Q: What does HSE06 give for a neutral interstitial H atom (Hᵢ) in Au₃Pd₄Ti in I4/mmm (32-atom simulation cell)?
A: The DOS within ~0.4 eV of EF is 0.359 states/eV per atom.

Q: What does r²SCAN+SOC give for neutral antisite Ta on the Sn sublattice (Ta(Sn)) in Sn₂CoTa₆ in P31m (27-atom simulation cell)?
A: The DOS within ~0.4 eV of EF is 0.646 states/eV per atom.

Q: What does HSEsol give for O at the N position (O(N)) (next to 6 Ti) in SnTiScN in P3̄m1 (1-in-8 replacement)?
A: The DOS within ~0.4 eV of EF is 0.367 states/eV per atom.

Task: estimate the vdW-DF-C09 result for a neutral interstitial O atom (Oᵢ) in AuPd₃P₈ in R3̄ (24-atom simulation cell).
Answer: DOS within ~0.4 eV of EF 0.319 states/eV per atom

Task: estimate the PBEsol result for Ru at the Ir position (Ru(Ir)) (site 1 of 2) in Co₃Ir₃WNb in Amm2 (1-in-12 replacement).
Answer: DOS within ~0.4 eV of EF 0.738 states/eV per atom, spin polarization near EF -0.19 %, net μ_spin per cell 0.371 μB and highest spin moment of any atom 0.126 μB

Q: What does HSE06 give for Sb at the Pt position (Sb(Pt)) in alpha-diplatinum silicide (6.25% Sb substitution)?
A: The DOS within ~0.4 eV of EF is 0.279 states/eV per atom.

Task: estimate the PBEsol result for Pd₂Ca₃As₄ in C2/m (remark: doubtful).
Answer: DOS within ~0.4 eV of EF 0.334 states/eV per atom

Task: estimate the LDA result for Pb at the Ag position (Pb(Ag)) in Ag₂Pd₅ in C2/c (25% Pb substitution).
Answer: DOS within ~0.4 eV of EF 1.084 states/eV per atom

Task: estimate the HSE06 result for Zn at the Pd position (Zn(Pd)) in PdCoY₂C in P4/mmm (1-in-6 replacement).
Answer: DOS within ~0.4 eV of EF 0.349 states/eV per atom

Task: estimate the r²SCAN+rVV10+SOC result for neutral antisite Ta on the Nb sublattice (Ta(Nb)) (site 2 of 2) in TiNb₂Ta₄C₇ in Cm (42-atom simulation cell) (remark: doubtful).
Answer: DOS within ~0.4 eV of EF 0.327 states/eV per atom

Task: estimate the HSE06 result for SrHfIr2Al in I-4m2.
Answer: DOS within ~0.4 eV of EF 0.417 states/eV per atom

Q: What does HSE06 give for a neutral vacancy on the Mg sublattice (V(Mg)) in Zr₃MgC₂ in P6₃/mmc (36-atom simulation cell)?
A: The DOS within ~0.4 eV of EF is 0.396 states/eV per atom.

Task: estimate the BLYP result for Pb substituting for Pt in Pt in Fm-3m (1 in 27).
Answer: DOS within ~0.4 eV of EF 1.369 states/eV per atom

Task: estimate the r²SCAN+SOC result for neutral antisite Al on the Rh sublattice (Al(Rh)) in Al₆RhBa in P4/mmm (32-atom simulation cell).
Answer: DOS within ~0.4 eV of EF 0.305 states/eV per atom

Q: What does r2SCAN give for Ni₇Nb₂ in C2/m?
A: The DOS within ~0.4 eV of EF is 0.845 states/eV per atom.

Task: estimate the mBEEF result for Ag at the Ti position (Ag(Ti)) in L12 Ir₃Ti (1-in-8 replacement).
Answer: DOS within ~0.4 eV of EF 0.777 states/eV per atom